[r²SCAN+rVV10//rev-vdW-DF2] elementary step Al(C2H5)3Cl* + * → Al(C2H5)2Cl* + C2H5* on Al-terminated NiAl(100) (remark: this method puts whole depositions too far uphill): reaction energy (each species adsorbed separately) = -0.92 eV
[ωB97M-V//r²SCAN+rVV10] hydroxylated hexagonal La2O3(0001) (10.0 OH nm⁻²), reaction O-H* + O-Ti(NMe2)3* → (O)2Ti(NMe2)2* + HNMe2 (later ligand exchange; following O-H* + Ti(NMe2)4 → O-Ti(NMe2)3* + HNMe2; the grafted Ti is bonded to one O and one OH of the surface), in-plane supercell area 1.20 nm² (remark: not checked against measurements; other bonds change too): reaction energy (to the separated products) = 0.00 eV
[r²SCAN+rVV10] Ta(110) with 3.3 F per nm² on its terrace, etch step *TaF + *F → TaF2(g) (the Ta is an adatom, and takes F from the terrace), 1.23 nm² cell (remark: not checked against measurements): reaction energy (to the adsorbed products, before desorption) = 0.19 eV, reaction energy (to the adsorbed product in its lowest form found) = -0.47 eV
[r²SCAN+rVV10] vitreous La2Si2O7, reaction Si-O + HF → Si-F + H-O of one molecule with one Si-O bond, one site chosen for a low-lying TS, bond length 1.61 Å, attacked Si neighbors: 4 O, leaving O neighbors: 1 Si + 2 La, angles to the bond: 121°, 125° (remark: this method missed its lab check on reaction energies; a learned potential made the glass; other bonds change too; the search is unsure in glasses with a metal; the attacked bond doesn't fully break): reaction energy (from the free gas and the empty glass, negative if favourable) = -0.68 eV
[rev-vdW-DF2//r²SCAN+rVV10] β-Si3N4(0001) with 6.0 NH2 and 6.0 NH per nm², etch step (*N)2SiF2 + HF(g) → (*N)SiF3 + *NH (HF breaking the Si-N back bond; once the site has reacted with 1 HF; the site also has a dative bond to *NH2), 1.50 nm² cell (remark: not checked against measurements; other bonds change too): reaction energy (from the separated reactants to the product, at the best site found) = -1.46 eV
[optB88-vdW//rev-vdW-DF2] the reaction CH3OH* → CH3* + OH* on Al/Cu-terminated θ-CuAl2(101) (remark: not checked against measurements): reaction energy (each species adsorbed separately) = -1.44 eV
[r²SCAN+rVV10//rev-vdW-DF2] reaction Si2H6* → SiH3SiH2* + H* on Ni/Si-terminated NiSi(111) precovered with 1.9 (Cp) per nm², slab cell with a surface area of 1.54 nm² (remark: not checked against measurements): reaction energy (each species adsorbed separately) = -1.47 eV
[RPBE//r²SCAN+rVV10] hydroxylated Al2O3(0001) of the α phase, with 15.3 bridging OH groups per nm², reaction O-H* + O-AlH2(NEtMe2)* → (O)2AlH(NEtMe2)* + H2 (later ligand exchange; following O-H* + AlH3(NEtMe2) → O-AlH2(NEtMe2)* + H2; the grafted Al is bonded to one O and one OH of the surface), A_cell = 1.37 nm² (remark: not checked against measurements; the product probably has a lower form): reaction energy (to the separated products) = -0.54 eV, reaction energy (to the adsorbed products, before desorption) = -0.52 eV, desorption energy of the gaseous product = -0.02 eV
[RPBE//rev-vdW-DF2] reaction Ti(CH3)(NH2)Cp2* → Ti(CH3)Cp2* + NH2* on N/Ti-terminated TiN(100) (remark: this method puts whole depositions too far uphill): reaction energy (each species adsorbed separately) = 0.94 eV
[r²SCAN+rVV10] hydroxylated bixbyite In2O3(111) at a bridging-OH density of 3.4 nm⁻², reaction O-H* + SiCl4 → O-SiCl3* + HCl (first ligand exchange), A_cell = 1.78 nm² (remark: not checked against measurements): reaction energy (from the separated reactants to the separated products) = -1.05 eV, reaction energy (from the separated reactants to the adsorbed products, before desorption) = -1.44 eV, desorption energy of the gaseous product = 0.39 eV
[optB88-vdW//rev-vdW-DF2] the reaction Ru(CH2CHCHCH2)(PhEt)* + O* → Ru(CH2CHCHCH)(PhEt)* + OH* on Ru(0001), PhEt: ethylbenzene (remark: this method puts whole depositions too far uphill; a bond is so stretched that an adsorbate may be little more than its pieces): reaction energy (each species adsorbed separately) = -0.01 eV
[optB88-vdW//rev-vdW-DF2] Al–acac bond scission in Al(acac)(CH3)* yielding Al(CH3)* + acac* on Mo(111), acac: acetylacetonate (remark: this method puts whole depositions too far uphill): reaction energy (each species adsorbed separately) = 0.28 eV
[r²SCAN+rVV10] BPSG (Si28B6P4O75 model, Si:B:P = 14:3:2), reaction B-O + H2S → B-SH + H-O of one molecule with one B-O bond, local environment of one typical 1.36 Å bond: 3 O around the attacked B, 1 B and 1 Si around the departing O, with a 137° bond angle at the latter (remark: this method missed its lab check on reaction energies; the glass is a bond-switching model; the attacked bond doesn't fully break): reaction energy (from the free gas and the empty glass, negative if favourable) = 0.90 eV
[rev-vdW-DF2] BCl2(ads) → BCl(ads) + Cl(ads) on the Rh(100) surface (remark: not checked against measurements): reaction energy (each species adsorbed separately) = -1.22 eV
[HSE06-D3(BJ)//r²SCAN+rVV10] hydroxylated monoclinic HfO2(-111), with 2.3 terminal OH and 2.3 bridging OH per nm², reaction OH* + HCOOH → O2CH* + H2O (surface group's replacement), 1.31 nm² cell (remark: not checked against measurements): reaction energy (from the separated reactants to the separated products) = -0.75 eV, reaction energy (from the separated reactants to the separated products, at the best site found) = -1.05 eV, reaction energy (from the separated reactants to the adsorbed products, before desorption) = -1.76 eV, desorption energy of the gaseous product = 1.01 eV
[r²SCAN+rVV10] (110) surface of RuAl with 9.0 terrace F per nm², etch step *RuF3 + *F → RuF4(g) (the Ru is an adatom, and takes F from the terrace), 1.00 nm² slab cell (remark: not checked against measurements; r2SCAN+rVV10's magnetism here may be an artefact; the initial surface has a lower form): reaction energy (to the adsorbed product in its lowest form found) = 0.87 eV